r2SCAN+rVV10 run on ZrO₂:Gd,Nb (12.5 and 12.5 cat%, respectively) in the monoclinic P21/c phase, stress-free, Zr₂₄Gd₄Nb₄O₆₄ SQS supercell, one configuration (remark: not checked against measurements) finished: Hill bulk modulus = 143 GPa, Hill shear modulus = 85 GPa
HSE run on La–Ge co-doped polar o-phase Hf₀.₅Zr₀.₅O₂ (Pca2_1) with La on 12.5% and Ge on 6.25% of cation sites, compensated by vacancies on 3.12% of O sites, stress-free, Hf₁₃Zr₁₃La₄Ge₂O₆₂ SQS supercell, one configuration (remark: not checked against measurements; the polar phase is strongly distorted) finished: Hill bulk modulus = 175 GPa, Hill shear modulus = 73 GPa
DFT-LDA run on polar orthorhombic (Pca21) ZrO₂ with Ti on 18.8% of the cation sites, stress-free, Zr₂₆Ti₆O₆₄ SQS supercell, one configuration (remark: not checked against measurements; uncertain, as one strain is very soft) finished: Hill bulk modulus = 190 GPa, Hill shear modulus = 101 GPa
DFT-LDA run on HfO₂:(Lu,Ta) in the polar Pca2₁ phase, on 12.5% and 12.5% of cation sites respectively, stress-free, Hf₂₄Lu₄Ta₄O₆₄ SQS supercell, one configuration (remark: not checked against measurements) finished: Hill bulk modulus = 229 GPa, Hill shear modulus = 115 GPa
GGA-PBEsol run on Ta,N-codoped polar orthorhombic Hf₀.₅Zr₀.₅O₂ (Pca2₁) with Ta on 3.12% of cation sites and N on 1.56% of anion sites, stress-free, Zr₁₆Hf₁₅TaO₆₃N SQS supercell, one configuration (remark: not checked against measurements) finished: Hill bulk modulus = 215 GPa, Hill shear modulus = 109 GPa
r2SCAN+rVV10 run on tetragonal (P42/nmc) Hf0.5Zr0.5O2 with Lu on 6.25% of the cation sites and compensating vacancies on 1.56% of the O sites, stress-free, one quasi-random Hf15Zr15Lu2O63 cell (remark: not checked against measurements) finished: Hill bulk modulus = 200 GPa, Hill shear modulus = 73 GPa
r²SCAN run on Y–Gd co-doped polar o-phase HfO₂ (Pca2_1) with Y on 3.12% and Gd on 3.12% of cation sites, compensated by vacancies on 1.56% of O sites, stress-free, Hf₃₀YGdO₆₃ SQS supercell, one configuration (remark: not checked against measurements) finished: Hill bulk modulus = 211 GPa, Hill shear modulus = 107 GPa
r²SCAN run on polar orthorhombic (Pca21) Hf0.5Zr0.5O2 with Sr on 6.25% of the cation sites and compensating vacancies on 3.12% of the O sites, stress-free, one quasi-random Hf15Zr15Sr2O62 cell (remark: not checked against measurements) finished: Hill bulk modulus = 193 GPa, Hill shear modulus = 95 GPa
r2SCAN+rVV10 run on O-deficient, Nd-doped monoclinic Hf₀.₅Zr₀.₅O₂ (P21/c), 12.5% of cation sites holding Nd and 3.12% of O sites empty for charge neutrality, stress-free, Hf₁₄Zr₁₄Nd₄O₆₂ SQS supercell, one configuration (remark: not checked against measurements) finished: Hill bulk modulus = 177 GPa, Hill shear modulus = 85 GPa
HSE run on polar o-Hf₀.₅Zr₀.₅O₂ with 12.5% of the cations replaced by Ga and 3.12% of the O sites left vacant as compensation, stress-free, Hf₁₄Zr₁₄Ga₄O₆₂ SQS supercell, one configuration (remark: not checked against measurements; the polar phase is strongly distorted) finished: Hill bulk modulus = 181 GPa, Hill shear modulus = 82 GPa
r2SCAN+rVV10 run on monoclinic (P21/c) ZrO2 with La on 3.12% of the cation sites, Y on 3.12% of the cation sites and compensating vacancies on 1.56% of the O sites, stress-free, one quasi-random Zr30LaYO63 cell (remark: not checked against measurements) finished: Hill bulk modulus = 157 GPa, Hill shear modulus = 87 GPa
r2SCAN+rVV10 run on monoclinic (P21/c) Hf₀.₅Zr₀.₅O₂ where Al and Gd occupy 6.25% and 6.25% of the cation sites and compensating vacancies occupy 3.12% of the O sites, stress-free, Hf₁₄Zr₁₄Al₂Gd₂O₆₂ SQS supercell, one configuration (remark: not checked against measurements; a more distorted form of the stress-free monoclinic phase is lower) finished: Hill bulk modulus = 204 GPa, Hill shear modulus = 91 GPa
GGA-PBEsol run on Al–Si co-doped polar o-phase Hf₀.₅Zr₀.₅O₂ (Pca2_1) with Al on 6.25% and Si on 3.12% of cation sites, compensated by vacancies on 1.56% of O sites, stress-free, Zr₁₅Hf₁₄Al₂SiO₆₃ SQS supercell, one configuration (remark: not checked against measurements; uncertain, as one strain is very soft) finished: Hill bulk modulus = 192 GPa, Hill shear modulus = 68 GPa
GGA-PBEsol run on Hf₀.₅Zr₀.₅O₂:(Mg,W) in the polar Pca2₁ phase, on 3.12% and 3.12% of cation sites respectively, stress-free, Hf₁₅Zr₁₅MgWO₆₄ SQS supercell, one configuration (remark: not checked against measurements) finished: Hill bulk modulus = 202 GPa, Hill shear modulus = 104 GPa
r2SCAN+rVV10 run on polar o-ZrO₂ with 6.25% of the cations replaced by Sm and 1.56% of the O sites left vacant as compensation, stress-free, Zr₃₀Sm₂O₆₃ SQS supercell, one configuration (remark: not checked against measurements) finished: Hill bulk modulus = 201 GPa, Hill shear modulus = 98 GPa
r²SCAN run on HfO₂:(Al,Ta) in the polar Pca2₁ phase, on 3.12% and 3.12% of cation sites respectively, stress-free, Hf₃₀AlTaO₆₄ SQS supercell, one configuration (remark: not checked against measurements) finished: Hill bulk modulus = 209 GPa, Hill shear modulus = 113 GPa
r²SCAN run on Hf₀.₅Zr₀.₅O₂ doped with 12.5% Nb (cation-site basis) in the polar orthorhombic Pca2_1 phase, with 3.12% cation vacancies (cation-site basis) as charge compensation, stress-free, Zr₁₄Hf₁₃Nb₄O₆₄ SQS supercell, one configuration (remark: not checked against measurements) finished: Hill bulk modulus = 170 GPa, Hill shear modulus = 98 GPa
HSE run on ZrO₂:(Lu,Ta) in the polar Pca2₁ phase, on 12.5% and 12.5% of cation sites respectively, stress-free, Zr₂₄Lu₄Ta₄O₆₄ SQS supercell, one configuration (remark: not checked against measurements) finished: Hill bulk modulus = 190 GPa, Hill shear modulus = 103 GPa
r2SCAN+rVV10 run on ZrO₂:(Sc,Nb) in the polar Pca2₁ phase, on 3.12% and 3.12% of cation sites respectively, stress-free, Zr₃₀ScNbO₆₄ SQS supercell, one configuration (remark: not checked against measurements) finished: Hill bulk modulus = 208 GPa, Hill shear modulus = 109 GPa
HSE run on polar o-HfO₂ with 9.38% of the cations replaced by Mg and 4.69% of the O sites left vacant as compensation, stress-free, Hf₂₉Mg₃O₆₁ SQS supercell, one configuration (remark: not checked against measurements; uncertain, as one strain is very soft) finished: Hill bulk modulus = 194 GPa, Hill shear modulus = 88 GPa
DFT-LDA run on Hf₀.₅Zr₀.₅O₂:(In,Nb) in the polar Pca2₁ phase, on 12.5% and 12.5% of cation sites respectively, stress-free, Hf₁₂Zr₁₂In₄Nb₄O₆₄ SQS supercell, one configuration (remark: not checked against measurements) finished: Hill bulk modulus = 211 GPa, Hill shear modulus = 106 GPa
r2SCAN+rVV10 run on tetragonal (P42/nmc) HfO2 with Er on 12.5% of the cation sites and compensating vacancies on 3.12% of the O sites, stress-free, one quasi-random Hf28Er4O62 cell (remark: not checked against measurements; the tetragonal cell is distorted, and is tetragonal only on average) finished: Hill bulk modulus = 211 GPa, Hill shear modulus = 54 GPa
DFT-LDA run on polar orthorhombic HfO₂ doped with 75% Zr (cation-site basis), dopant-ordered by filling adjacent cation planes perpendicular to the Pca2_1 c axis in turn, Zr₂₄Hf₈O₆₄ supercell, cell shape and volume relaxed to zero stress (remark: not checked against measurements) finished: Hill bulk modulus = 229 GPa, Hill shear modulus = 113 GPa
r2SCAN+rVV10 run on Lu-doped tetragonal (P42/nmc) ZrO₂ with Lu on 18.8% of cation sites and compensating vacancies on 4.69% of O sites, stress-free, Zr₂₆Lu₆O₆₁ SQS supercell, one configuration (remark: not checked against measurements; nearer to cubic than to tetragonal) finished: Hill bulk modulus = 151 GPa, Hill shear modulus = 61 GPa